Computed values

Crystal & Space group & System & Theory & Result \\
\hline
Ta$_2$Hf$_2$Te$_3$SSe$_4$ & Cm & - & HSE06+D3(BJ) & mean density of states in a window of roughly ±0.4 eV centred on E$_F$ 0.311 states/eV per atom \\
Pt$_2$TaSSe$_5$ & P3m1 & Sb incorporated on the S sublattice, 1 in 4 & HSE06+D3(BJ) & mean density of states in a window of roughly ±0.4 eV centred on E$_F$ 0.214 states/eV per atom \\
GaCd$_2$AgO$_4$ & I$\bar{4}$2m & Cl incorporated on the O sublattice, 1 in 16 & HSE & mean density of states in a window of roughly ±0.4 eV centred on E$_F$ 0.045 states/eV per atom \\
Zr$_6$C$_5$ & C2/m & neutral C vacancy defect (site 1 of 3), 33-atom cell & HSE & mean density of states in a window of roughly ±0.4 eV centred on E$_F$ 0.243 states/eV per atom \\
Co$_2$Sc$_7$Se$_2$ & Imm2 & - & HSE & mean density of states in a window of roughly ±0.4 eV centred on E$_F$ 0.482 states/eV per atom \\
Pt2CuZn & I4/mmm & neutral Zn-on-Pt antisite, 32-atom cell & GGA-PBEsol & mean density of states in a window of roughly ±0.4 eV centred on E$_F$ 0.380 states/eV per atom \\
NbTa$_2$N$_3$ & P6$_3$/mmc & neutral O at an interstitial site, 48-atom cell & r²SCAN & mean density of states in a window of roughly ±0.4 eV centred on E$_F$ 0.263 states/eV per atom \\
NiPd$_4$La$_2$Sb$_3$ & P$\bar{4}$m2 & - & r²SCAN & mean density of states in a window of roughly ±0.4 eV centred on E$_F$ 0.741 states/eV per atom \\
AgPdSrSi$_2$ & I$\bar{4}$m2 & Zr incorporated on the Sr sublattice, 1 in 5 & MGGAC & mean density of states in a window of roughly ±0.4 eV centred on E$_F$ 0.364 states/eV per atom \\
Ag2Cu2O3 & Fddd & P substituting for O (next to 4 Cu), 1 in 12 & GGA-PBEsol & mean density of states in a window of roughly ±0.4 eV centred on E$_F$ 0.323 states/eV per atom; net spin magnetization integrated over the cell 0.000 μ_B; highest spin magnetic moment among all atomic sites 0.000 μ_B \\
Ti$_5$CsSe$_8$ & C2/m & Br incorporated on the Se sublattice (site 3 of 4), 1 in 16 & DFT-LDA & mean density of states in a window of roughly ±0.4 eV centred on E$_F$ 0.746 states/eV per atom \\
TaSi$_2$ & P3$_1$12 & Pd incorporated on the Ta sublattice, 1 in 9 & GGA-PBEsol & mean density of states in a window of roughly ±0.4 eV centred on E$_F$ 0.304 states/eV per atom \\
Zr$_2$Si & I4/mcm & Ag incorporated on the Si sublattice, 1 in 8 & GGA-PBEsol & mean density of states in a window of roughly ±0.4 eV centred on E$_F$ 0.728 states/eV per atom \\
Nb$_2$Ti$_4$CN$_5$ & C2/m & O incorporated on the N sublattice (site 3 of 3), 1 in 15 & r²SCAN & mean density of states in a window of roughly ±0.4 eV centred on E$_F$ 0.397 states/eV per atom \\
AlZnCu$_2$Sc$_4$ & R$\bar{3}$m & neutral Cu vacancy defect, 32-atom cell & N12 & mean density of states in a window of roughly ±0.4 eV centred on E$_F$ 0.937 states/eV per atom \\
WNb$_3$Se$_8$ & Cm & - & r²SCAN+D3(BJ) & mean density of states in a window of roughly ±0.4 eV centred on E$_F$ 0.530 states/eV per atom \\
YCa$_6$Se$_8$ & I4/mmm & Hf incorporated on the Ca sublattice, 1 in 12 & rev-vdW-DF2 & mean density of states in a window of roughly ±0.4 eV centred on E$_F$ 0.006 states/eV per atom \\
Ir$_3$Ta$_2$Mg$_2$ & R$\bar{3}$m & Ag incorporated on the Ir sublattice (11-fold site), 1 in 12 & HISS & mean density of states in a window of roughly ±0.4 eV centred on E$_F$ 0.211 states/eV per atom \\
W$_2$Nb$_2$S$_5$Se$_3$ & P1 & Br incorporated on the Se sublattice (site 1 of 3), 1 in 6 & r²SCAN+rVV10 & mean density of states in a window of roughly ±0.4 eV centred on E$_F$ 0.382 states/eV per atom \\
Ag$_2$Pd$_9$Nb & P4/mmm & neutral antisite Pd on the Ag sublattice, 24-atom cell & rev-vdW-DF2 & mean density of states in a window of roughly ±0.4 eV centred on E$_F$ 0.912 states/eV per atom \\
Ir$_3$Nb & Pm$\bar{3}$m & Sc incorporated on the Nb sublattice, 1 in 8 & r²SCAN & mean density of states in a window of roughly ±0.4 eV centred on E$_F$ 0.446 states/eV per atom \\
TaHf$_3$VS$_{10}$ & P3m1 & neutral interstitial Hf, 45-atom cell & r²SCAN & mean density of states in a window of roughly ±0.4 eV centred on E$_F$ 0.392 states/eV per atom; spin polarization near the Fermi level 33.19 %; highest spin magnetic moment among all atomic sites 1.393 μ_B \\
ZnHf$_4$N$_2$S & P$\bar{6}$m2 & Se incorporated on the N sublattice, 1 in 8 & HSE & mean density of states in a window of roughly ±0.4 eV centred on E$_F$ 0.271 states/eV per atom \\
TaIr & Pmma & In substituting for Ta (site 1 of 2), 1 in 12 & HSE03 & mean density of states in a window of roughly ±0.4 eV centred on E$_F$ 0.614 states/eV per atom \\
AgPt$_3$ & P$\bar{6}$m2 & - & HSE & mean density of states in a window of roughly ±0.4 eV centred on E$_F$ 0.685 states/eV per atom \\
Rh3Al & P4/mbm & - & r²SCAN & mean density of states in a window of roughly ±0.4 eV centred on E$_F$ 0.801 states/eV per atom \\
Zr5CSb3 & P63/mcm & Na substituting for Zr (17-fold site), 1 in 20 & HSE & mean density of states in a window of roughly ±0.4 eV centred on E$_F$ 0.380 states/eV per atom \\
Hf$_7$C$_3$ & R$\bar{3}$m & neutral C vacancy defect (site 2 of 2), 30-atom cell & HISS & mean density of states in a window of roughly ±0.4 eV centred on E$_F$ 0.429 states/eV per atom \\
InZr$_2$ & P6$_3$/mmc & neutral Zr vacancy defect (14-fold site), 36-atom cell & N12 & mean density of states in a window of roughly ±0.4 eV centred on E$_F$ 1.026 states/eV per atom \\
Al$_2$CuPt$_2$Ti & P2/m & - & GGA-PBEsol & mean density of states in a window of roughly ±0.4 eV centred on E$_F$ 0.445 states/eV per atom \\
Mo$_3$V$_4$ & R$\bar{3}$m & neutral Mo vacancy defect (next to 8 V), 28-atom cell & DFT-LDA & mean density of states in a window of roughly ±0.4 eV centred on E$_F$ 0.990 states/eV per atom \\
AlCoTi & I4mm & Nb incorporated on the Ti sublattice, 1 in 9 & GGA-PBEsol & mean density of states in a window of roughly ±0.4 eV centred on E$_F$ 0.928 states/eV per atom \\